First-principles data

- Ru in P63/mmc, solute Co on the (0001) surface, unreconstructed, with the B step (close-packed, with a triangular microfacet), on the vicinal (01-19) surface with terraces 10.5 Å wide on average, between A and B steps in turn, one Co per 8.1 Å of step, with Co as an adatom on the terrace, in an hcp hollow: RPBE on rescaled PBEsol geometries μ(Co) 1.7 μB